Simulation summary

Formula, Symmetry, Case, Theory, Remark, Result
3C-SiC, F-43m, "Cr on Si's site, 3C polytype, charge 0, spin 1, about Td symmetry, nucleus: Cr with 4 C at 1.95 Å, part of the defect and with the most spin", DD-PBE0 on HSE06 geometries, -, site spin magnetisation (Voronoi-cell integration) 2.104 electrons
Si, -, "Au on a lattice site paired with Sb on a lattice site, charge 0, spin 1, about C3v symmetry, nucleus: Si with 4 Si at 2.35 to 2.37 Å, 3.83 Å from the atom with the most spin, mean of 6 alike", PBEsol on HSE06 geometries, the ground state is unsure, site spin magnetisation (Voronoi-cell integration) 0.042 electrons
monoclinic HfO2, -, "In-for-Hf substitution paired with a Ta-for-Hf substitution, charge +1, spin 1/2, about C1 symmetry, nucleus: Hf with 7 O at 2.03 to 2.20 Å, 2.14 Å from the atom with the most spin", r2SCAN on HSE06 geometries, -, site spin magnetisation (Voronoi-cell integration) -0.015 electrons
monoclinic ZrO2, P21/c, "Ga on Zr's site next to Ta on Zr's site, charge -1, spin 1/2, about C1 symmetry, nucleus: Ta with 7 O at 2.02 to 2.22 Å, part of the defect and with the most spin", HSE, -, site spin magnetisation (Voronoi-cell integration) 0.613 electrons; s-projected spin magnetization within the atom's PAW sphere 0.077 electrons; p-orbital spin population in the atom's PAW sphere 0.002 electrons; Nd↑ − Nd↓ in the atom's PAW sphere 0.602 electrons; atomic f spin population ρf (PAW sphere) 0.001 electrons
A-type La2O3, -, "Hf-for-La substitution paired with an O interstitial, charge 0, spin 1/2, about Cs symmetry, nucleus: Hf with 5 O at 2.00 to 2.11 Å, part of the defect, 3.32 Å from the atom with the most spin", PBEsol on HSE06 geometries, this charge is never the stable one, site spin magnetisation (Voronoi-cell integration) 0.004 electrons